Simulation summary

α-Al2O3 [R-3c], C on Al's site next to interstitial O, charge 0, spin 1/2, about C1 symmetry; r2SCAN on HSE06 geometries (remark: this charge is never the stable one); N↑ − N↓ summed over all Al atoms: -0.01 electrons; N↑ − N↓ summed over all C atoms: 0.06 electrons; N↑ − N↓ summed over all O atoms: 0.95 electrons
wurtzite AlN [P63mc], O on N's site next to a vacancy of N, charge -1, spin 1/2, about Cs symmetry; r2SCAN on HSE06 geometries; N↑ − N↓ summed over all Al atoms: 0.71 electrons; N↑ − N↓ summed over all N atoms: 0.27 electrons; N↑ − N↓ summed over all O atoms: 0.02 electrons
low quartz (SiO2), Al_Si, q = 0, S = 1/2, approximately C1 symmetry; PBEsol on HSE06 geometries (remark: HSE06, which gave the structure, may spread the hole too far); N↑ − N↓ summed over all Al atoms: -0.01 electrons; N↑ − N↓ summed over all O atoms: 1.02 electrons; N↑ − N↓ summed over all Si atoms: -0.01 electrons
diamond cubic Si [Fd-3m], Al on Si's site next to Al on Si's site, charge -1, spin 1/2, about D3d symmetry; DD-PBE0 on HSE06 geometries; N↑ − N↓ summed over all Al atoms: 0.52 electrons; N↑ − N↓ summed over all Si atoms: 0.48 electrons